Relaxed structures from a DFT study of gaseous LaH(NMe2)2; name: bis(dimethylamido)hydridolanthanum

They can include metastable forms and fragments. An ion may have rearranged or come apart. Learned potentials proposed many of the starting structures.

The neutral form of LaH(NMe2)2 (4 C, 13 H, 1 La and 2 N atoms, singlet), relaxed in ωB97X-D3(BJ):
20
pbc="F F F"
La 1.069 0.236 -0.395
H 2.975 1.201 -0.876
C -2.12 0.263 -1.654
N -0.73 0.645 -1.727
C -0.434 1.488 -2.865
H -2.299 -0.372 -0.767
H -2.798 1.138 -1.571
H -2.449 -0.314 -2.543
H 0.641 1.766 -2.873
H -1.005 2.439 -2.858
H -0.642 0.992 -3.836
C 2.017 -0.703 2.461
N 0.822 -0.739 1.646
C -0.296 -1.363 2.312
H 2.845 -0.203 1.914
H 2.383 -1.715 2.736
H 1.88 -0.14 3.407
H -0.093 -2.419 2.585
H -1.185 -1.36 1.655
H -0.581 -0.839 3.248

The cation of LaH(NMe2)2 (4 C, 13 H, 1 La and 2 N atoms, charge +1, doublet), relaxed in ωB97X-D3(BJ):
20
pbc="F F F"
La 1.333 -0.965 -1.308
H 3.086 0.179 -1.257
C -1.917 0.145 -1.57
N -0.474 0.258 -1.544
C 0.028 1.621 -1.601
H -2.218 -0.914 -1.511
H -2.383 0.679 -0.72
H -2.343 0.565 -2.499
H 1.145 1.634 -1.563
H -0.317 2.237 -0.749
H -0.25 2.139 -2.536
C 1.204 0.105 1.656
N 0.674 -1.122 1.116
C -0.221 -1.836 1.982
H 1.875 0.608 0.933
H 1.788 -0.094 2.574
H 0.385 0.797 1.924
H 0.26 -2.04 2.956
H -0.542 -2.782 1.526
H -1.112 -1.214 2.188

The anion of LaH(NMe2)2 (4 C, 13 H, 1 La and 2 N atoms, charge -1, doublet), relaxed in ωB97X-D3(BJ):
20
pbc="F F F"
La 0.508 0.531 1.339
H -0.021 2.602 2.008
C 2.368 1.84 -0.924
N 1.678 0.603 -0.667
C 1.836 -0.345 -1.734
H 2.218 2.551 -0.086
H 3.469 1.711 -1.042
H 2.009 2.362 -1.842
H 2.901 -0.62 -1.916
H 1.299 -1.283 -1.501
H 1.436 0.024 -2.707
C -1.707 -1.927 0.276
N -1.408 -0.748 1.038
C -2.556 -0.241 1.744
H -0.804 -2.292 -0.247
H -2.078 -2.769 0.905
H -2.485 -1.753 -0.504
H -2.292 0.673 2.315
H -2.976 -0.967 2.477
H -3.394 0.05 1.068

The neutral form of La(NMe2)2 (4 C, 12 H, 1 La and 2 N atoms, doublet), relaxed in ωB97X-D3(BJ):
19
pbc="F F F"
La -0.55 0.811 1.06
C 1.253 3.033 -0.241
N 0.918 1.639 -0.439
C 1.6 1.055 -1.57
H 0.978 3.669 -1.108
H 0.71 3.445 0.636
H 2.333 3.192 -0.045
H 1.317 -0.006 -1.684
H 2.704 1.091 -1.462
H 1.351 1.566 -2.523
C -2.05 -1.856 1.783
N -1.108 -1.36 0.803
C -0.71 -2.369 -0.151
H -1.64 -2.687 2.392
H -2.995 -2.217 1.327
H -2.333 -1.053 2.496
H -1.569 -2.763 -0.731
H 0.01 -1.949 -0.876
H -0.219 -3.238 0.334

The cation of La(NMe2)2 (4 C, 12 H, 1 La and 2 N atoms, charge +1, singlet), relaxed in ωB97X-D3(BJ):
19
pbc="F F F"
La -0.516 0.789 1.067
C 1.232 2.98 -0.193
N 0.89 1.584 -0.415
C 1.55 1.003 -1.574
H 0.94 3.627 -1.041
H 0.703 3.376 0.703
H 2.312 3.127 -0.011
H 1.257 -0.053 -1.693
H 2.65 1.036 -1.473
H 1.28 1.534 -2.504
C -1.998 -1.807 1.78
N -1.066 -1.314 0.778
C -0.69 -2.318 -0.206
H -1.583 -2.646 2.368
H -2.954 -2.143 1.337
H -2.253 -1.005 2.509
H -1.569 -2.688 -0.764
H 0.016 -1.893 -0.937
H -0.2 -3.188 0.268

The anion of La(NMe2)2 (4 C, 12 H, 1 La and 2 N atoms, charge -1, singlet), relaxed in ωB97X-D3(BJ):
19
pbc="F F F"
La -0.549 0.827 1.11
C 1.299 3.067 -0.263
N 0.934 1.683 -0.433
C 1.585 1.085 -1.566
H 1.021 3.7 -1.137
H 0.783 3.503 0.616
H 2.389 3.211 -0.092
H 1.286 0.026 -1.669
H 2.697 1.101 -1.484
H 1.331 1.589 -2.527
C -2.065 -1.918 1.793
N -1.131 -1.385 0.833
C -0.732 -2.365 -0.14
H -1.647 -2.769 2.377
H -3.01 -2.277 1.326
H -2.355 -1.144 2.531
H -1.589 -2.759 -0.733
H -0.018 -1.926 -0.861
H -0.229 -3.248 0.317
